Computed values

* tetragonal O1 Te1 Zr1 (space group P4/nmm), nanosheet, 1 layer: r2SCAN+D3(BJ) E<sub>vac</sub> − E<sub>VBM</sub> 5.47 eV
* monoclinic Ba2 Ge1 La2 Si3 (space group Cm): MACE-MPA-0 (machine-learned potential) bulk modulus K 39 GPa